Cl on O's site in amorphous InGaZnO4 (mean over sites) was studied in hybrid DFT (HSE06) (remark: a learned potential made the glass; not checked against measurements), where its reaction energy of filling the O vacancy (negative if favourable) (from ½Cl2, charge 0 when empty and +1 when filled, Fermi level at the conduction band minimum) equals -1.71 eV and its reaction energy of filling the O vacancy (negative if favourable) (from ½Cl2, charge +2 when empty and +1 when filled, Fermi level at the conduction band minimum) equals -1.81 eV.